| Compound | System | Theory | Remark | min. d(S–Ti), adsorbate S to surface Ti [angstrom] |
|---|---|---|---|---|
| EtSH adsorbed on bare TiN(111), ending in Ti | intact molecule, surface coverage 1.08 nm^-2 | vdW-DF2 | at best metastable, as a reacted form is lower in r2SCAN+rVV10 | 2.51 |